Calculated properties

Ca2MgAg4Ga3 (space group P-4m2) was studied in DFT (r2SCAN), where its volume per atom equals 21.0 Å³/atom. Within DFT (r2SCAN), tetragonal ZrRh4Zn2Ge (space group P4/mmm) is found to have a plasma frequency of 3.22 eV, a v_F,rms of 5.38 ×10⁵ m/s, a bulk resistivity × electron mean free path of 27.6 ×10⁻¹⁶ Ω m², a minimum plasma energy ħω_p of 2.89 eV, a maximum plasma frequency of 3.78 eV and a resistivity scaling figure of merit ρλ for the best axis of 17.5 ×10⁻¹⁶ Ω m². Within DFT (r2SCAN), tetragonal Sr2Pt3CuZn4 (space group P-4m2) is found to have an absolute value of the nuclear quadrupole coupling constant of copper of 25.8 MHz and a highest-frequency Cu NQR line of 12.9 MHz. MgTiCu4Ga2 (space group P4/mmm) was studied in DFT (r2SCAN), where its stiffness coefficient c11 equals 230 GPa, its stiffness coefficient c12 equals 29.6 GPa, its stiffness coefficient c13 equals 111 GPa, its stiffness coefficient c33 equals 154 GPa, its stiffness coefficient c44 equals 76.9 GPa and its stiffness coefficient c66 equals 14.8 GPa.